ωB97M-V/SMD//B3LYP-D4 with no outer waters gives aqueous [ReO3(OH)(H2O)] (distorted trigonal bipyramidal, singlet) a highest occupied orbital eigenvalue ε_H of -11.343 eV, a lowest unoccupied molecular orbital (LUMO) energy (state may be diffuse) of -0.526 eV, a continuum-model energy of solvation of -92.4 kJ/mol and a dipole moment of 5.49 D.

ωB97M-V/SMD//B3LYP-D4 with no outer waters gives [WO₂(C₆H₄O₂)(OH)(H₂O)]⁻ in aqueous solution (distorted octahedral, singlet, ligand bound by 2 phenolic O; ligand, in any protonation state: catecholate) a highest occupied orbital eigenvalue ε_H of -7.798 eV, a lowest unoccupied molecular orbital (LUMO) energy (state may be diffuse) of 0.865 eV, a continuum-model energy of solvation of -282.3 kJ/mol and a magnitude of the dipole moment with the center of mass as origin of 8.86 D.

ωB97M-V/SMD//B3LYP-D4 with no outer waters gives aqueous-phase [Cu(C₃H₄N₂)(OH)] (linear, singlet, ligand bound by 1 ring N, protonated at ring N; ligand, in any protonation state: pyrazole) a highest occupied orbital eigenvalue ε_H of -8.969 eV, a lowest unoccupied molecular orbital (LUMO) energy (state may be diffuse) of 0.826 eV, a continuum-model energy of solvation of -90.6 kJ/mol and a dipole moment of 11.09 D.

ωB97M-V/SMD//B3LYP-D4 with no outer waters gives aqueous [Ni(C2H6NO)(H2O)4]⁺ (octahedral, triplet, ligand bound by 1 alcohol O and 1 amine N; ligand, in any protonation state: ethanolamine) a highest occupied orbital eigenvalue ε_H of -8.804 eV, a lowest unoccupied molecular orbital (LUMO) energy (state may be diffuse) of 0.544 eV, a continuum-model energy of solvation of -336.6 kJ/mol and a magnitude of the dipole moment with the center of mass as origin of 9.42 D.

ωB97M-V/SMD//B3LYP-D4 with no outer waters predicts that [Cu(CH₂N₅)(H₂O)₅]⁺(aq) (octahedral, doublet, ligand bound by 1 ring N; ligand, in any protonation state: 5-aminotetrazolate) has a highest occupied orbital eigenvalue ε_H of -9.527 eV, a lowest unoccupied molecular orbital (LUMO) energy (state may be diffuse) of -0.787 eV, a continuum-model energy of solvation of -372.3 kJ/mol and a magnitude of the dipole moment with the center of mass as origin of 15.27 D.

ωB97M-V/SMD//B3LYP-D4 with no outer waters gives aqueous [Ni(NO3)3(H2O)3]⁻ (octahedral, triplet, ligand bound by 3 O; ligand, in any protonation state: nitrate) a highest occupied orbital eigenvalue ε_H of -10.161 eV, a lowest unoccupied molecular orbital (LUMO) energy (state may be diffuse) of 0.689 eV, a continuum-model energy of solvation of -247.6 kJ/mol and a magnitude of the dipole moment with the center of mass as origin of 10.42 D.

ωB97M-V/SMD//B3LYP-D4 with no outer waters gives aqueous [Ca(C4H4O6)(H2O)5] (dodecahedral, singlet, ligand bound by 2 alcohol OH and 1 carboxyl O, protonated at coordinated alcohol O ×2; ligand, in any protonation state: L-tartrate) a highest occupied orbital eigenvalue ε_H of -9.709 eV, a lowest unoccupied molecular orbital (LUMO) energy (state may be diffuse) of 0.469 eV, a continuum-model energy of solvation of -341.9 kJ/mol and a dipole moment of 28.54 D.

ωB97M-V/SMD//B3LYP-D4 with no outer waters predicts that aqueous [Ce(C6H5O2)(H2O)7]²⁺ (capped square antiprismatic, doublet, ligand bound by 1 phenolic O and 1 phenolic OH, protonated at coordinated phenolic O; ligand, in any protonation state: catecholate) has a highest occupied orbital eigenvalue ε_H of -7.878 eV, a lowest unoccupied molecular orbital (LUMO) energy (state may be diffuse) of 0.258 eV, a continuum-model energy of solvation of -930.2 kJ/mol and a magnitude of the dipole moment with the center of mass as origin of 18.09 D.

ωB97M-V/SMD//B3LYP-D4 with no outer waters predicts that [In(S₂O₃)(H₂O)₅]⁺(aq) (octahedral, singlet, ligand bound by 1 S; ligand, in any protonation state: thiosulfate) has a highest occupied orbital eigenvalue ε_H of -9.489 eV, a lowest unoccupied molecular orbital (LUMO) energy (state may be diffuse) of -0.062 eV, a continuum-model energy of solvation of -591.8 kJ/mol and a magnitude of the dipole moment with the center of mass as origin of 32.49 D.

ωB97M-V/SMD//B3LYP-D4 with no outer waters predicts that C₁₀H₁₅N₂O₈⁻ in water (singlet, protonated at amine N ×2 and carboxyl O; ligand, in any protonation state: ethylenediaminetetraacetate) has a highest occupied orbital eigenvalue ε_H of -9.918 eV, a lowest unoccupied molecular orbital (LUMO) energy (state may be diffuse) of 0.870 eV, a continuum-model energy of solvation of -510.2 kJ/mol and a magnitude of the dipole moment with the center of mass as origin of 27.98 D.

ωB97M-V/SMD//B3LYP-D4 with no outer waters gives [Zn(C₂H₃N)(H₂O)₅]²⁺ in aqueous solution (octahedral, singlet, ligand bound by 1 N; ligand, in any protonation state: acetonitrile) a highest occupied orbital eigenvalue ε_H of -12.057 eV, a lowest unoccupied molecular orbital (LUMO) energy (state may be diffuse) of 0.333 eV, a continuum-model energy of solvation of -829.9 kJ/mol and a magnitude of the dipole moment with the center of mass as origin of 5.22 D.

ωB97M-V/SMD//B3LYP-D4 with no outer waters gives aqueous [MoOF(OH)4]²⁻ (distorted octahedral, doublet) a highest occupied orbital eigenvalue ε_H of -7.645 eV, a lowest unoccupied molecular orbital (LUMO) energy (state may be diffuse) of 0.952 eV, a continuum-model energy of solvation of -905.5 kJ/mol and a magnitude of the dipole moment with the center of mass as origin of 1.96 D.

ωB97M-V/SMD//B3LYP-D4 with no outer waters gives [Fe(C₂O₄)₂(H₂O)₂]⁻ in aqueous solution (octahedral, sextet, ligand bound by 4 carboxyl O; ligand, in any protonation state: oxalate) a highest occupied orbital eigenvalue ε_H of -10.034 eV, a lowest unoccupied molecular orbital (LUMO) energy (state may be diffuse) of -1.219 eV, a continuum-model energy of solvation of -384.9 kJ/mol and a magnitude of the dipole moment with the center of mass as origin of 19.60 D.

ωB97M-V/SMD//B3LYP-D4 with no outer waters predicts that [Ti(OH)₃(H₂O)₃]⁺(aq) (distorted octahedral, S = 0) has a highest occupied orbital eigenvalue ε_H of -11.354 eV, a lowest unoccupied molecular orbital (LUMO) energy (state may be diffuse) of 0.302 eV, a continuum-model energy of solvation of -396.4 kJ/mol and a magnitude of the dipole moment with the center of mass as origin of 14.36 D.

ωB97M-V/SMD//B3LYP-D4 with no outer waters gives [MoF₅(OH)]2− in water (geometry: octahedral, multiplicity: 3) a highest occupied orbital eigenvalue ε_H of -7.776 eV, a lowest unoccupied molecular orbital (LUMO) energy (state may be diffuse) of 0.363 eV, a continuum-model energy of solvation of -854.2 kJ/mol and a magnitude of the dipole moment with the center of mass as origin of 3.27 D.

ωB97M-V/SMD//B3LYP-D4 with no outer waters predicts that [Al(NO₂)(H₂O)₅]²⁺ in aqueous solution (octahedral, singlet, ligand bound by 1 O; ligand, in any protonation state: nitrite) has a highest occupied orbital eigenvalue ε_H of -10.114 eV, a lowest unoccupied molecular orbital (LUMO) energy (state may be diffuse) of 0.330 eV, a continuum-model energy of solvation of -1014.7 kJ/mol and a magnitude of the dipole moment with the center of mass as origin of 15.79 D.

ωB97M-V/SMD//B3LYP-D4 with no outer waters gives [MnCl(H₂O)₅]²⁺ in aqueous solution (octahedral, S = 2) a highest occupied orbital eigenvalue ε_H of -11.300 eV, a lowest unoccupied molecular orbital (LUMO) energy (state may be diffuse) of -2.809 eV, a continuum-model energy of solvation of -994.9 kJ/mol and a magnitude of the dipole moment with the center of mass as origin of 15.76 D.

ωB97M-V/SMD//B3LYP-D4 with no outer waters predicts that aqueous [Al(C2H3O2)2(H2O)4]⁺ (octahedral, singlet, ligand bound by 2 carboxyl O; ligand, in any protonation state: acetate) has a highest occupied orbital eigenvalue ε_H of -10.676 eV, a lowest unoccupied molecular orbital (LUMO) energy (state may be diffuse) of 0.435 eV, a continuum-model energy of solvation of -327.1 kJ/mol and a magnitude of the dipole moment with the center of mass as origin of 12.70 D.

ωB97M-V/SMD//B3LYP-D4 with no outer waters gives aqueous-phase [MnCl(OH)(H₂O)₄] (oct., spin mult. 6) (remark: a structure keeps a stray imaginary mode) a highest occupied orbital eigenvalue ε_H of -8.475 eV, a lowest unoccupied molecular orbital (LUMO) energy (state may be diffuse) of 0.474 eV, a continuum-model energy of solvation of -155.5 kJ/mol and a dipole moment of 12.58 D.

ωB97M-V/SMD//B3LYP-D4 with no outer waters predicts that [TeO(HO₂)₂(OH)₃]⁻ in aqueous solution (octahedral, singlet, ligand bound by 2 O, protonated at O ×2; ligand, in any protonation state: peroxide) has a highest occupied orbital eigenvalue ε_H of -9.619 eV, a lowest unoccupied molecular orbital (LUMO) energy (state may be diffuse) of -0.285 eV, a continuum-model energy of solvation of -304.9 kJ/mol and a magnitude of the dipole moment with the center of mass as origin of 7.84 D.

ωB97M-V/SMD//B3LYP-D4 with no outer waters gives [CdF₄]2− in water (tetrahedral geometry, singlet state) a highest occupied orbital eigenvalue ε_H of -10.888 eV, a lowest unoccupied molecular orbital (LUMO) energy (state may be diffuse) of 0.705 eV, a continuum-model energy of solvation of -848.5 kJ/mol and a magnitude of the dipole moment with the center of mass as origin of 0.02 D.

ωB97M-V/SMD//B3LYP-D4 with no outer waters gives [Ce(NH₃)(OH)(H₂O)₇]³⁺ in aqueous solution (capped square antiprismatic, singlet) a highest occupied orbital eigenvalue ε_H of -11.735 eV, a lowest unoccupied molecular orbital (LUMO) energy (state may be diffuse) of -2.268 eV, a continuum-model energy of solvation of -1824.6 kJ/mol and a magnitude of the dipole moment with the center of mass as origin of 10.15 D.

ωB97M-V/SMD//B3LYP-D4 with no outer waters gives [CoCl₅(H₂O)]2− in water (octahedral, spin multiplicity 1) (remark: a closed shell was kept, though an open one is lower; a species may have a lower form) a highest occupied orbital eigenvalue ε_H of -8.762 eV, a lowest unoccupied molecular orbital (LUMO) energy (state may be diffuse) of -0.394 eV, a continuum-model energy of solvation of -726.9 kJ/mol and a magnitude of the dipole moment with the center of mass as origin of 6.83 D.

ωB97M-V/SMD//B3LYP-D4 with no outer waters predicts that aqueous [WF5(OH)] (octahedral, singlet) has a highest occupied orbital eigenvalue ε_H of -13.652 eV, a lowest unoccupied molecular orbital (LUMO) energy (state may be diffuse) of -1.690 eV, a continuum-model energy of solvation of -39.3 kJ/mol and a dipole moment of 6.94 D.